Simulation summary

LDA gives rock salt-type Ga0.75Sc0.25N:Al (16.7% of cations) (fully relaxed, single Ga28Sc12Al8N48 SQS) (remark: the same calculation in r2SCAN+rVV10 missed its lab check) a total energy difference with respect to the wurtzite phase of 364.5 meV per formula unit. HSE06 on r2SCAN+rVV10 geometries predicts that (Hf, C)-codoped rock-salt AlN with 4.17% of the cations replaced by Hf and 4.17% of the anions by C (fully relaxed, single Al46Hf2C2N46 SQS) (remark: the same calculation in r2SCAN+rVV10 missed its lab check) has a total energy difference with respect to the wurtzite phase of 293.2 meV per formula unit. r2SCAN+rVV10 predicts that Mg/Si co-doped rocksalt AlN with 16.7% Mg and 16.7% Si on the cation sites (fully relaxed, single Al32Mg8Si8N48 SQS) (remark: this method missed its lab check) has a total energy difference with respect to the wurtzite phase of 319.4 meV per formula unit. r2SCAN predicts that layered hexagonal (held flat) AlN with Zn on 16.7% of the cation sites and Ta on 8.33% of the cation sites (stress-free, one quasi-random Al36Zn8Ta4N48 cell) (remark: not checked against measurements) has a total energy difference with respect to the wurtzite phase of 214.3 meV per formula unit. r2SCAN predicts that ZB AlN containing 33.3% scandium (cation basis) (fully relaxed, single Al32Sc16N48 SQS) (remark: not checked against measurements) has a total energy difference with respect to the wurtzite phase of 102.1 meV per formula unit. PBEsol predicts that zinc blende Al0.75Sc0.25N with Si on 18.8% of the cation sites and compensating vacancies on 6.25% of the cation sites (stress-free, one quasi-random Al24Sc12Si9N48 cell) (remark: not checked against measurements) has a total energy difference with respect to the wurtzite phase of 63.8 meV per formula unit. r2SCAN gives layered hexagonal (held flat) GaN with Sc on 4.17% of the cation sites (stress-free, one quasi-random Ga46Sc2N48 cell) (remark: not checked against measurements) a total energy difference with respect to the wurtzite phase of 457.2 meV per formula unit. r2SCAN predicts that rock salt-type Al0.75Sc0.25N:Gd (12.5% of cations) (fully relaxed, single Al30Sc12Gd6N48 SQS) (remark: the same calculation in r2SCAN+rVV10 missed its lab check) has a total energy difference with respect to the wurtzite phase of 253.0 meV per formula unit. PBEsol predicts that rock salt-type AlN:Ga (83.3% of cations) (fully relaxed, single Ga40Al8N48 SQS) (remark: the same calculation in r2SCAN+rVV10 missed its lab check) has a total energy difference with respect to the wurtzite phase of 773.0 meV per formula unit. LDA predicts that layered hexagonal (held flat) Al0.67Sc0.33N with Ga on 50% of the cation sites (stress-free, one quasi-random Ga24Sc16Al8N48 cell) (remark: not checked against measurements) has a total energy difference with respect to the wurtzite phase of 155.6 meV per formula unit. r2SCAN+rVV10 gives ZB AlN containing 33.3% zinc and 16.7% tantalum (cation basis) (fully relaxed, single Al24Zn16Ta8N48 SQS) (remark: not checked against measurements) a total energy difference with respect to the wurtzite phase of 48.1 meV per formula unit. HSE06 on r2SCAN+rVV10 geometries gives (Zn, Hf) co-doped layered hexagonal GaN with 8.33% Zn and 8.33% Hf on the cation sites, layers held flat (fully relaxed, single Ga40Zn4Hf4N48 SQS) (remark: not checked against measurements) a total energy difference with respect to the wurtzite phase of 363.7 meV per formula unit. r2SCAN+rVV10 gives layered h-GaN (constrained flat) with 25% Sc on the cation sublattice and the dopants restricted to every other c-plane (relaxed lattice, Ga36Sc12N48 simulation cell) (remark: not checked against measurements) a total energy difference with respect to the wurtzite phase of 283.9 meV per formula unit. LDA predicts that ZB Al0.67Sc0.33N containing 4.17% gadolinium (cation basis) (fully relaxed, single Al30Sc16Gd2N48 SQS) (remark: not checked against measurements) has a total energy difference with respect to the wurtzite phase of 122.5 meV per formula unit. r2SCAN+rVV10 predicts that ZB GaN containing 16.7% calcium and 16.7% zirconium (cation basis) (fully relaxed, single Ga32Ca8Zr8N48 SQS) (remark: not checked against measurements; sensitive to the k-mesh or electronic state) has a total energy difference with respect to the wurtzite phase of 49.3 meV per formula unit. HSE06 on r2SCAN+rVV10 geometries gives ZB GaN containing 41.7% scandium (cation basis) (fully relaxed, single Ga28Sc20N48 SQS) (remark: not checked against measurements) a total energy difference with respect to the wurtzite phase of 37.3 meV per formula unit. HSE06 on r2SCAN+rVV10 geometries predicts that rock salt-type GaN:Sc (20.8% of cations) (fully relaxed, single Ga38Sc10N48 SQS) (remark: the same calculation in r2SCAN+rVV10 missed its lab check) has a total energy difference with respect to the wurtzite phase of 597.6 meV per formula unit. r2SCAN+rVV10 gives GaN:Mg,O (layered hexagonal, planarity enforced, Mg = 4.17% of cations, O = 4.17% of anions) (fully relaxed, single Ga46Mg2N46O2 SQS) (remark: not checked against measurements) a total energy difference with respect to the wurtzite phase of 445.4 meV per formula unit. r2SCAN+rVV10 predicts that ZB ZnO containing 16.7% magnesium (cation basis) (fully relaxed, single Zn40Mg8O48 SQS) (remark: not checked against measurements) has a total energy difference with respect to the wurtzite phase of 22.3 meV per formula unit. HSE06 on r2SCAN+rVV10 geometries gives zinc blende ZnO with Mg on 25% of the cation sites (stress-free, one quasi-random Zn36Mg12O48 cell) (remark: not checked against measurements) a total energy difference with respect to the wurtzite phase of 30.2 meV per formula unit. r2SCAN predicts that Mg/Zr co-doped rocksalt AlN with 16.7% Mg and 16.7% Zr on the cation sites (fully relaxed, single Al32Mg8Zr8N48 SQS) (remark: the same calculation in r2SCAN+rVV10 missed its lab check) has a total energy difference with respect to the wurtzite phase of 182.6 meV per formula unit. LDA gives silicon-doped zinc blende GaN, 6.25% of cation sites, with vacancy compensation on 2.08% of cation sites (fully relaxed, single Ga44Si3N48 SQS) (remark: not checked against measurements) a total energy difference with respect to the wurtzite phase of 17.0 meV per formula unit. r2SCAN predicts that ZB Al0.75Sc0.25N containing 2.08% lanthanum (cation basis) (fully relaxed, single Al35Sc12LaN48 SQS) (remark: not checked against measurements) has a total energy difference with respect to the wurtzite phase of 108.6 meV per formula unit. r2SCAN+rVV10 predicts that (Be, O)-codoped rock-salt Al0.75Sc0.25N with 4.17% of the cations replaced by Be and 4.17% of the anions by O (fully relaxed, single Al34Sc12Be2N46O2 SQS) (remark: this method missed its lab check) has a total energy difference with respect to the wurtzite phase of 172.6 meV per formula unit.